Calculated properties

Calculations on the interface between bismuth(0001) and rutile-structured zinc fluoride (110) with r2SCAN+rVV10 with HSE06 band edges yield an E_c − E_F at the interface of 0.760 eV.

In experiments on Ni on ZrO2, the Schottky barrier for electrons is 3.2 eV (ALD film on (100) Si, internal photoemission). With r2SCAN+rVV10 with HSE06 band edges, we obtain for the interface between nickel(001) and zirconia(210) (polar orthorhombic hafnia type) an E_c − E_F at the interface of 1.81 eV.

Calculations on Sb(0001) on HfO2(001) (tetragonal zirconia structure) with r2SCAN+rVV10 with HSE06 band edges yield an E_c − E_F at the interface of 1.72 eV.

With r2SCAN+rVV10 with HSE06 band edges, we obtain for a hexagonal rhenium(0001) contact to cubic lutetium stannate (110) (remark: this method failed a lab check: a barrier's change between two metals on one substrate) an E_c − E_F at the interface of 0.802 eV and an E_F − E_v at the interface of 3.65 eV.

Calculations on Pnma Ir3Si4(100) on Pbam PbZrO3(011) with r2SCAN+rVV10 with HSE06 band edges (remark: this method failed a lab check: a barrier's change between two metals on one substrate) yield an E_c − E_F at the interface of 0.910 eV and an E_F − E_v at the interface of 2.62 eV.

Calculations on an orthorhombic dimolybdenum carbide (101) contact to rhombohedral sodium lutetium sulfide (0001) with r2SCAN+rVV10 with HSE06 band edges (remark: this method failed a lab check: a barrier's change between two metals on one substrate) yield an E_c − E_F at the interface of 1.02 eV and an E_F − E_v at the interface of 2.23 eV.

With r2SCAN+rVV10 with HSE06 band edges, we obtain for an orthorhombic nickel diantimonide (101) contact to cubic germanium(100) (remark: this method failed a lab check: a barrier's change between two metals on one substrate) an E_c − E_F at the interface of 0.714 eV and an E_F − E_v at the interface of -0.0428 eV.

With r2SCAN+rVV10 with HSE06 band edges, we obtain for an orthorhombic Pd₇Se₄(100) contact to monoclinic titanium trisulfide (101), coincidence cell 2 (remark: this method failed a lab check: a barrier's change between two metals on one substrate) an E_c − E_F at the interface of 0.439 eV and an E_F − E_v at the interface of 0.647 eV.

Calculations on a tetragonal FeNi(100) contact to cubic gallium nitride (110) with r2SCAN+rVV10 with HSE06 band edges (remark: this method failed a lab check: a barrier's change between two metals on one substrate) yield an E_c − E_F at the interface of 1.16 eV and an E_F − E_v at the interface of 1.84 eV.

With r2SCAN+rVV10 with HSE06 band edges, we obtain for a molybdenum(110) contact to 1L-PtTe₂ (remark: this method failed a lab check: a barrier's change between two contacts, against spectra) an E_c − E_F at the interface of 1.01 eV and an E_F − E_v at the interface of -0.362 eV.

With r2SCAN+rVV10 with HSE06 band edges, we obtain for a cubic titanium nitride (100) contact to rhombohedral RbDyS₂(10-14) (remark: this method failed a lab check: a barrier's change between two metals on one substrate; 4f levels left out) an E_c − E_F at the interface of 0.515 eV and an E_F − E_v at the interface of 2.63 eV.

Calculations on a zirconium silicon selenide contact to 1L-GaTe with r2SCAN+rVV10 with HSE06 band edges (remark: this method failed a lab check: a barrier's change between two contacts, against spectra) yield an E_c − E_F at the interface of 1.34 eV and an E_F − E_v at the interface of 0.779 eV.

Calculations on Im-3m Nb(110) on C2/m AlNbO4(001) with r2SCAN+rVV10 with HSE06 band edges (remark: this method failed a lab check: a barrier's change between two metals on one substrate) yield an E_c − E_F at the interface of 0.481 eV and an E_F − E_v at the interface of 4.63 eV.

With r2SCAN+rVV10 with HSE06 band edges, we obtain for P4/mbm V3B2(100) on R-3 La4Ti3O12(01-12) (remark: this method failed a lab check: a barrier's change between two metals on one substrate) an E_c − E_F at the interface of 0.532 eV and an E_F − E_v at the interface of 3.96 eV.

With r2SCAN+rVV10 with HSE06 band edges, we obtain for a cubic yttrium phosphide (100) contact to monoclinic lanthanum oxyorthosilicate (10-1) (remark: this method failed a lab check: a barrier's change between two metals on one substrate) an E_c − E_F at the interface of 2.59 eV and an E_F − E_v at the interface of 3.65 eV.

Calculations on a titanium(0001) contact to 1L-MoSi₂N₄ with r2SCAN+rVV10 with HSE06 band edges (remark: this method failed a lab check: a barrier's change between two contacts, against spectra) yield an E_c − E_F at the interface of 0.196 eV and an E_F − E_v at the interface of 2.18 eV.

With r2SCAN+rVV10 with HSE06 band edges, we obtain for a cubic titanium nitride (100) contact to tetragonal silver gallium sulfide (101) (remark: this method failed a lab check: a barrier's change between two metals on one substrate) an E_c − E_F at the interface of 0.478 eV and an E_F − E_v at the interface of 1.79 eV.

With r2SCAN with HSE06 band edges, we obtain for a calcium/germanium(001) stack an E_c − E_F at the interface of 0.227 eV and an E_F − E_v at the interface of 0.425 eV.

Calculations on a pentatungsten trisilicide/germanium(110) stack with r2SCAN with HSE06 band edges yield an E_c − E_F at the interface of 0.595 eV and an E_F − E_v at the interface of 0.0573 eV.

Calculations on amorphous Al0.7B0.3O0.6N0.6 on GaN with r2SCAN with hybrid band edges (remark: a learned potential made the glass; this method failed a lab check: barrier for electrons) yield an electron barrier height of 2.47 eV.

Calculations on Im-3m Mo(100) on Pca21 HfO2(100) with r2SCAN+rVV10 with HSE06 band edges (remark: this method failed a lab check: a barrier's change between two metals on one substrate) yield an E_c − E_F at the interface of 1.59 eV and an E_F − E_v at the interface of 4.45 eV.

With r2SCAN with HSE06 band edges, we obtain for VSi2 on AlP(001) (remark: this method failed a lab check: a barrier's change between two contacts on one III–V crystal; this method failed a lab check: a barrier's change between two nitrides or other such compounds on Si or Ge) an E_c − E_F at the interface of 0.664 eV and an E_F − E_v at the interface of 1.59 eV.

Calculations on Fm-3m Al(110) on Aem2 Bi2TeO5(100), fit 2 with r2SCAN+rVV10 with HSE06 band edges (remark: this method failed a lab check: a barrier's change between two metals on one substrate) yield an E_c − E_F at the interface of 0.383 eV and an E_F − E_v at the interface of 2.70 eV.

With r2SCAN+rVV10 with HSE06 band edges, we obtain for the interface between lead(001) and wurtzite-structured beryllium oxide (10−10) an E_c − E_F at the interface of 4.95 eV.